Calculated properties

| formula | space group | case | method | remark | result |
|---|---|---|---|---|---|
| InVO4 | Cmmm | on the lattice of GaVO4 | GGA-PBE | - | directionally averaged hole effective mass (harmonic mean) 1.723 mₑ |
| GeHfO8Si2 | I-4m2 | - | GGA-PBE | - | directionally averaged hole effective mass (harmonic mean) 1.931 mₑ |
| MoS4Se4W3 | P3m1 | +2.4% strain along the [1-100] axis, no transverse cell relaxation | PBE+D3(BJ) | - | directionally averaged hole effective mass (harmonic mean) 0.775 mₑ; E_strain 6.807 meV per atom; uniaxial tensile stress (negative in compression) 4.916 GPa |
| cesium copper trichloride | C222_1 | (001) biaxial strain, ε = -1% | GGA-PBEsol | - | directionally averaged hole effective mass (harmonic mean) 1.943 mₑ; E_strain 0.859 meV per atom; ⟨σ_∥⟩ (tension positive) -0.400 GPa |
| Mg2ZrSnO6 | P4/mmm | - | LDA | doubtful | directionally averaged hole effective mass (harmonic mean) 1.453 mₑ |
| BrKO3 | R3m | - | GGA-PBE | - | directionally averaged hole effective mass (harmonic mean) 1.911 mₑ |
| Bi2GeTe4 | R-3m | - | rev-vdW-DF2 | - | directionally averaged hole effective mass (harmonic mean) 0.088 mₑ |
| CaO6SrZr2 | Fm-3m | - | SCAN | doubtful | directionally averaged hole effective mass (harmonic mean) 1.279 mₑ |
| O7Sc2Ti2 | Fd-3m | - | GGA-PBEsol | doubtful | directionally averaged hole effective mass (harmonic mean) 1.038 mₑ |
| Li2NbO6Ta | R3 | P = 2.5 GPa | rev-vdW-DF2 | - | directionally averaged hole effective mass (harmonic mean) 1.793 mₑ |
| GeSc4Te7 | P-3m1 | (0001) biaxial strain, ε = -0.8% | rev-vdW-DF2 | - | directionally averaged hole effective mass (harmonic mean) 0.356 mₑ; E_strain 1.077 meV per atom; ⟨σ_∥⟩ (tension positive) -0.690 GPa |
| GeO8SiSn2 | Pmmm | biaxially strained by +2% in the (100) plane, cell otherwise fixed | GGA-PBE | - | directionally averaged hole effective mass (harmonic mean) 1.711 mₑ; E_strain 9.062 meV per atom; ⟨σ_∥⟩ (tension positive) 6.742 GPa |
| In5LiSe8 | F-43m | - | r²SCAN | doubtful: the gap is so narrow that the bands may be inverted | directionally averaged hole effective mass (harmonic mean) 0.817 mₑ |
| Cd3HgS4 | P3m1 | +2% strain along the [11-20] axis, no transverse cell relaxation | GGA-PBEsol | - | directionally averaged hole effective mass (harmonic mean) 0.199 mₑ; E_strain 2.238 meV per atom; uniaxial tensile stress (negative in compression) 1.670 GPa |
| InAlO3 | R32 | +1% biaxial strain in the (0001) plane, other dimensions held | GGA-PBEsol | doubtful | directionally averaged hole effective mass (harmonic mean) 1.807 mₑ |
| Ge2Sc2Te5 | P-3m1 | - | optB86b-vdW | - | directionally averaged hole effective mass (harmonic mean) 0.796 mₑ |
| O6Pb2SnZr | Amm2 | (100) biaxial strain, ε = -2% | LDA | - | directionally averaged hole effective mass (harmonic mean) 1.582 mₑ |
| MoS8W3 | Imm2 | +2% [100] uniaxial strain | PBE+D3(BJ) | - | directionally averaged hole effective mass (harmonic mean) 0.630 mₑ; E_strain 4.683 meV per atom; uniaxial tensile stress (negative in compression) 4.340 GPa |
| indium(I) bromide | - | sheet | LDA | - | directionally averaged hole effective mass (harmonic mean) 0.387 mₑ; average in-plane Young's modulus Y_2D 12.92 N/m |
| Al5As2P3 | I-4m2 | - | rSCAN | - | directionally averaged hole effective mass (harmonic mean) 0.353 mₑ |
| GeHfO8SiSn | I-4m2 | - | GGA-PBE | - | directionally averaged hole effective mass (harmonic mean) 2.236 mₑ |
| Ca2In2O5 | C2/c | - | GGA-PBEsol | - | directionally averaged hole effective mass (harmonic mean) 0.684 mₑ; isotropic shear modulus μ (Hill approximation) 48.47 GPa; Hill Young's modulus E_H 127.3 GPa; E − E(Ima2) 76.24 meV per atom; Hill-averaged Poisson ratio 0.313 |
| cubic perovskite yttrium orthoaluminate | - | - | r²SCAN | - | directionally averaged hole effective mass (harmonic mean) 0.752 mₑ |
| GeO8Si2Sn | Pmmm | - | SCAN | - | directionally averaged hole effective mass (harmonic mean) 1.351 mₑ |